Compound; System; Method; Remark; ΔP_min, lowest principal value of the transition-state elastic dipole tensor less the orientational average of the ground-state one (P > 0 for expansion) [eV]; Second-largest eigenvalue of the migration dipole tensor P_sad − ⟨P_gs⟩, ground state averaged over its orientations, positive sign for dilation [eV]; max. principal value of the migration dipole tensor, transition state minus orientational average of the ground state (> 0 for expansion) [eV]
Ge; migration of the Zn interstitial, path: the lowest for long-range travel, charge +2; HSE06 hybrid DFT; the same calculation in r2SCAN missed its lab check; 0.8; 2.3; 2.3